DFT results

formula & symmetry & method & result \\
\hline
Y$_{2}$Zn$_{12}$Ga$_{5}$ intermetallic & R-3m & r2SCAN & electrons per atom (filled shells, Y 4d) 2.8; band centre from the Fermi level (filled shells, Y 4d) -2.63 eV; electrons per atom (filled shells, Zn 3d) 10; band centre from the Fermi level (filled shells, Zn 3d) -8.14 eV; electrons per atom (filled shells, Ga 4s) 1.3; band centre from the Fermi level (filled shells, Ga 4s) -7.07 eV \\
Ca$_{2}$Ag$_{2}$Au intermetallic & C2/m & r2SCAN & mean Bader basin volume (Ca) 15.1 Å³; mean Bader basin volume (Ag) 30.4 Å³; mean Bader basin volume (Au) 30.6 Å³ \\
La$_{3}$Pd$_{2}$Au$_{9}$ intermetallic & Immm & r2SCAN & absorption of a small sphere in water (400 to 700 nm) 19 μm²/μm³; absorption of a small sphere in water (700 to 1350 nm) 6.2 μm²/μm³ \\
V$_{2}$Rh$_{9}$Pt intermetallic & P4/mmm & r2SCAN & colour CIELAB (L*) 90; colour CIELAB (a*) 0.00; colour CIELAB (b*) 1; colour CIELAB (C*) 1 \\
lanthanum gallium oxide (La$_{4}$Ga$_{6}$O$_{15}$) & Ima2 & r2SCAN & shear modulus 50.7 GPa; Young's modulus 135 GPa; Poisson ratio 0.33; density 5.94 g/cm³; hydrostatic bulk modulus 130 GPa; universal anisotropy index 0.34 \\
HfNbAs$_{2}$Te$_{2}$ & Imm2 & r2SCAN & permittivity at 633 nm (ε1) 13; permittivity at 633 nm (ε2) 13 \\
ZnAu$_{2}$GeTe$_{4}$ & I-42m & r2SCAN+rVV10 & density 7.32 g/cm³ \\
SrPdCuSbAs & P4/nmm & r2SCAN & unscreened plasma energy of free electrons 4.03 eV; least unscreened plasma energy over polarisations 2.60 eV; lowest plasmon 13.76 eV; plasmonic quality −ε1/ε2 at 633 nm 0.54; sunlight absorbed by an opaque piece 44 %; daylight through a 10 nm film 61 % \\
lithium indium fluoride (Li$_{3}$InF$_{6}$) & P2$_{1}$/c & r2SCAN & electron mass (at 26° from [101]) 0.73 m_e; electron mass (at 11° from [10−1]) 0.74 m_e; electron mass (along b) 0.78 m_e \\
TiPd$_{2}$Au intermetallic & Pmmn & r2SCAN & colour CIELAB (L*) 79; colour CIELAB (a*) 3; colour CIELAB (b*) 0.00; colour CIELAB (C*) 3 \\
silver neptunium selenide (Ag$_{3}$NpSe$_{4}$) & C2/m & r2SCAN & magnetisation 0.18 T; spin polarisation at Fermi level 3 % \\
KIn4 & I4/mmm & r2SCAN & field gradient Vzz (K) 0.44 ×10²¹ V/m²; field gradient's asymmetry (K) 0.00; quadrupole coupling size (K) 0.636 MHz; highest NQR line (K) 0.318 MHz \\